formula  space group  case  theory  result  lab value
Sc2HfRu3  P-3m1  Pd substituting for Ru (next to 1 Hf and 7 Sc), 1 in 18  BEEF-vdW  mean density of states in a window of roughly ±0.4 eV centred on EF 0.574 states/eV per atom  -
L10 MnAl  -  -  DFT-r2SCAN  mean density of states in a window of roughly ±0.4 eV centred on EF 0.520 states/eV per atom; spin polarization ratio near the Fermi energy -42.39 %; maximum local spin moment 2.836 μB  MnAl (τ, P4/mmm): ordered moment = 1.94 μB (for Mn)
RhNiP  No. 129  substitutional aluminum on the nickel site (Al_Ni), 1-in-8 replacement  AM05  mean density of states in a window of roughly ±0.4 eV centred on EF 0.343 states/eV per atom  -
Hf2CN  No. 160  neutral antisite nitrogen on the carbon sublattice (N_C), simulation box of 28 atoms  DFT-PBEsol  mean density of states in a window of roughly ±0.4 eV centred on EF 0.319 states/eV per atom  -
Pd4Zn2SnGe  P4/mmm  neutral Zn vacancy (8-fold site), 32-atom cell  r²SCAN+D3(BJ)  mean density of states in a window of roughly ±0.4 eV centred on EF 0.392 states/eV per atom  -
Sr2CaAg2  No. 127  -  DFT-r2SCAN  mean density of states in a window of roughly ±0.4 eV centred on EF 0.641 states/eV per atom  -
MgRu6As4  No. 187  -  DFT-HSE06  mean density of states in a window of roughly ±0.4 eV centred on EF 0.366 states/eV per atom  -
Si7C  No. 6  -  r²SCAN+SOC  mean density of states in a window of roughly ±0.4 eV centred on EF 0.071 states/eV per atom  -
Y3Co7Ni2  No. 12  neutral antisite yttrium on the nickel sublattice (Y_Ni), simulation box of 36 atoms  DFT-r2SCAN  mean density of states in a window of roughly ±0.4 eV centred on EF 0.867 states/eV per atom; spin polarization ratio near the Fermi energy -52.56 %; total magnetic moment per cell 26.78 μB; maximum local spin moment 1.698 μB  -
Sr3ScTi2O9  No. 164  neutral vacancy on the titanium sublattice (V_Ti), simulation box of 30 atoms  DFT-r2SCAN  mean density of states in a window of roughly ±0.4 eV centred on EF 0.819 states/eV per atom  -
MAX-phase Ti2AlN  -  substitutional lead on the titanium site (Pb_Ti), doped with 6.25% lead  DFT-PBEsol  mean density of states in a window of roughly ±0.4 eV centred on EF 0.438 states/eV per atom  -
Ru2Co3Ni2  No. 160  -  DFT-PBEsol  mean density of states in a window of roughly ±0.4 eV centred on EF 1.443 states/eV per atom; spin polarization ratio near the Fermi energy -24.78 %; maximum local spin moment 1.413 μB  -
ZrMo2SiC4  No. 156  substitutional tantalum on the zirconium site (Ta_Zr), 1-in-4 replacement  r²SCAN+SOC  mean density of states in a window of roughly ±0.4 eV centred on EF 0.316 states/eV per atom  -
IrIn6  No. 123  substitutional cadmium on the indium site (Cd_In) (site 1 of 3), 1-in-24 replacement  rev-vdW-DF2  mean density of states in a window of roughly ±0.4 eV centred on EF 0.444 states/eV per atom  -
CeIr2B2C  No. 139  -  SG4  mean density of states in a window of roughly ±0.4 eV centred on EF 1.100 states/eV per atom  -
Cr8Rh  I4/mmm  neutral Cr vacancy (8-fold site), 27-atom cell  HSE12s  mean density of states in a window of roughly ±0.4 eV centred on EF 0.605 states/eV per atom  -
NpB2  No. 191  neutral vacancy on the neptunium sublattice (V_Np), simulation box of 24 atoms  DFT-r2SCAN  mean density of states in a window of roughly ±0.4 eV centred on EF 0.712 states/eV per atom; total magnetic moment per cell 0.065 μB; maximum local spin moment 3.250 μB  -
Pd5CuAs  P4/mmm  Si substituting for As, 1 in 4  BEEF-vdW  mean density of states in a window of roughly ±0.4 eV centred on EF 0.589 states/eV per atom  -
ZrCo3B2  No. 191  substitutional gallium on the boron site (Ga_B), 1-in-12 replacement  DFT-PBEsol  mean density of states in a window of roughly ±0.4 eV centred on EF 0.546 states/eV per atom  -
MgCu8In3  No. 156  substitutional silicon on the indium site (Si_In) (next to 12 Cu, 3 In and 1 Mg), 1-in-9 replacement  HISS  mean density of states in a window of roughly ±0.4 eV centred on EF 0.159 states/eV per atom  -
YCuP  No. 109  substitutional calcium on the yttrium site (Ca_Y), 1-in-10 replacement  rev-vdW-DF2  mean density of states in a window of roughly ±0.4 eV centred on EF 0.409 states/eV per atom  -
Fe13Ge3  No. 221  -  MS-PBEl  mean density of states in a window of roughly ±0.4 eV centred on EF 0.755 states/eV per atom; spin polarization ratio near the Fermi energy -33.91 %; maximum local spin moment 2.643 μB  -
W3MoGeSi7  No. 44  neutral antisite tungsten on the silicon sublattice (W_Si) (site 1 of 5), simulation box of 36 atoms  DFT-r2SCAN  mean density of states in a window of roughly ±0.4 eV centred on EF 0.273 states/eV per atom  -
Fe6Co4PtNi  No. 38  substitutional aluminum on the cobalt site (Al_Co) (next to 5 Co, 8 Fe and 1 Ni), 1-in-12 replacement  DFT-PBEsol  mean density of states in a window of roughly ±0.4 eV centred on EF 0.992 states/eV per atom; spin polarization ratio near the Fermi energy -45.65 %; total magnetic moment per cell 66.84 μB; maximum local spin moment 2.695 μB  -